Ti<sub>2</sub>SiMoC<sub>4</sub> (P3m1, trigonal) by DFT (r2SCAN) → N(E) within ~0.4 eV of E<sub>F</sub> 0.371 states/eV per atom
NbFeNi (Pma2) by DFT (PBEsol) → N(E) within ~0.4 eV of E<sub>F</sub> 1.341 states/eV per atom, degree of spin polarisation around E<sub>F</sub> -1.82 %, shear modulus (VRH average) 101.3 GPa, Young's modulus (Voigt–Reuss–Hill average) 265.0 GPa, largest local magnetic moment (spin contribution) 0.930 μB, ν (Hill average) 0.308
NbMoW<sub>4</sub>CN<sub>5</sub> (Pm, monoclinic) by optB88-vdW → N(E) within ~0.4 eV of E<sub>F</sub> 0.440 states/eV per atom
In2Al4N3As3 (P3m1), +4.5% shear strain between [0001] and [1-100] by DFT (PBEsol) → N(E) within ~0.4 eV of E<sub>F</sub> 0.123 states/eV per atom, strain energy 3.017 meV per atom, shear stress τ 1.296 GPa
InNi8CuSn2 (P3m1) by mBEEF → N(E) within ~0.4 eV of E<sub>F</sub> 0.804 states/eV per atom
MoReS<sub>4</sub> (P-3m1, trigonal), at p = 0.5 GPa by r2SCAN+D3(BJ) → N(E) within ~0.4 eV of E<sub>F</sub> 0.520 states/eV per atom
SnTeSe (P3m1, trigonal) by HSE06+D3(BJ) → N(E) within ~0.4 eV of E<sub>F</sub> 0.154 states/eV per atom
CaCu<sub>4</sub>SbAs (Cmmm, orthorhombic), at p = 12 GPa by PBEsol+SOC → N(E) within ~0.4 eV of E<sub>F</sub> 0.235 states/eV per atom
RbNiSe<sub>2</sub> (C2/c, monoclinic) by rMGGAC → N(E) within ~0.4 eV of E<sub>F</sub> 0.643 states/eV per atom
Sn<sub>6</sub>Cd<sub>2</sub>TeSe<sub>7</sub> (I4/mmm, tetragonal) by TASK → N(E) within ~0.4 eV of E<sub>F</sub> 0.098 states/eV per atom
La4IrO7 (C2/m), at 4 GPa by DFT (PBEsol) → N(E) within ~0.4 eV of E<sub>F</sub> 0.226 states/eV per atom
Pt<sub>2</sub>CoRu<sub>5</sub>Al<sub>8</sub> (I4/mmm, tetragonal), +2% equibiaxial strain in (100), other strain components zero by DFT (PBEsol) → N(E) within ~0.4 eV of E<sub>F</sub> 0.549 states/eV per atom, strain energy 15.52 meV per atom, average in-plane stress (tensile positive) 9.104 GPa
IrCo<sub>5</sub>Al<sub>6</sub> (Cmmm, orthorhombic) by BEEF-vdW → N(E) within ~0.4 eV of E<sub>F</sub> 0.476 states/eV per atom
Sn<sub>5</sub>S<sub>6</sub> (R-3m, rhombohedral) by SCAN+rVV10 → N(E) within ~0.4 eV of E<sub>F</sub> 0.378 states/eV per atom
WHf3O8 (Immm) by DFT (r2SCAN) → N(E) within ~0.4 eV of E<sub>F</sub> 0.502 states/eV per atom
TaTi3V6W2 (R-3m), R-3m order with 50% unlike pairs by DFT (PBEsol) → N(E) within ~0.4 eV of E<sub>F</sub> 1.510 states/eV per atom, shear modulus (VRH average) 43.11 GPa, Young's modulus (Voigt–Reuss–Hill average) 120.3 GPa, highest zone-center phonon frequency of the computed cell 378.7 cm⁻¹, energy relative to the ordered R3m structure 0.278 meV per atom, ν (Hill average) 0.395